An oxygen–silicon defect pair (O_P–Si_Ga) in zinc blende GaP (charge -1, spin 1/2, about C1 symmetry, nucleus: O with 1 Si at 1.60 Å and 1 Ga at 1.94 Å, part of the defect, 2.87 Å from the atom with the most spin) was studied in DD-PBE0 on HSE06 geometries (remark: this charge is never the stable one; rough, as it's sensitive to the k-mesh), where its isotropic ¹⁷O hyperfine coupling a equals -8.97 MHz and its axial ¹⁷O hyperfine coupling b (A∥ = a + 2b) equals -2.90 MHz.

Within PBEsol ΔSCF on r2SCAN+rVV10 geometries, a Ga atom (in C2H6GaO; bonded to O and C, and to 2 O of the surface) of the adsorbed product of the step O-GaEt2* + H2O → O-GaEt(OH)* + C2H6 (earlier: GaEt3 binds at O-H and loses Et as C2H6) on surface-hydroxylated bixbyite-structured In2O3(111) bearing 3.4 bridge-bonded OH per nm² (at a coverage of 0.56/nm²) (remark: its lab check passed, but had no case like this; its calibration, in a metal, may not carry over; the product may have lower forms) is found to have a core-level Ga 2p3/2 binding energy (from the vacuum level of the adsorbate-free surface, calibrated to one measured line) of 1121.35 eV.

Within r2SCAN on r2SCAN+rVV10 geometries, a Ta atom (in C8H24N4Ta; bonded to 4 N, and to Ge of the surface) of the adsorbed product of the step Ge-H* + Ta(NMe2)5 → Ge-Ta(NMe2)4* + HNMe2 on hydrogen-passivated Ge(100)-2×1 surface with a single H on every dimer atom (at a coverage of 0.78/nm²) (remark: the product may have lower forms) is found to have a Bader charge of Ta (ground state) of 2.41 e.

Within DFT (r2SCAN), a nitrogen–tin defect pair (N_O–Sn_Ga) in monoclinic Ga2O3 (lowest-energy configuration for each charge state) (remark: the supercell may bias an open shell's anisotropy; not checked against measurements) is found to have a slope of the formation energy with tensile biaxial strain in the (001) plane (charge +1, Fermi level at the valence band top) of -168 meV/% and a slope of the formation energy with tensile strain under uniaxial stress along [100] (charge +1, Fermi level at the valence band top) of -35 meV/%.